DFT results

GW (G0W0 from PBE) predicts that W2SeTe3 in P3m1, No. 156 (remark: doubtful) has a theoretical band gap of 0.88 eV.
DFT (LDA) gives SnReS4 in P2/m, No. 10 a volume of 18.7 Å³ per atom.
HSE06@PBE predicts that KI in Fm-3m has a theoretical band gap of 4.74 eV. In experiments on it, the band gap is 6.3 eV (rocksalt, 80 K, direct, Γ15(3/2)-Γ1 interband threshold, optical absorption).
WC predicts that a freestanding sheet of MoReS2Se2 has a theoretical band gap of 0.00 eV.
DFT-PBE gives TiSiO4 in F-43m a mean electronic relative permittivity of 2.582.
HSE06+D3(BJ) predicts that a freestanding sheet of As2Se3 (uniaxial strain of -2.4% parallel to the shortest primitive vector) has a theoretical smallest direct gap of 1.448 eV.
DFT-PBEsol gives a freestanding sheet of ZrSeTe (remark: doubtful) an ionization potential of 5.45 eV.
DFT-PBEsol predicts that Fe4SbAs in P4mm, No. 99 (biaxial ε_∥ = -3.6%, (110) plane) (remark: doubtful) has an energy relative to the unstrained cell of 29.52 meV/atom.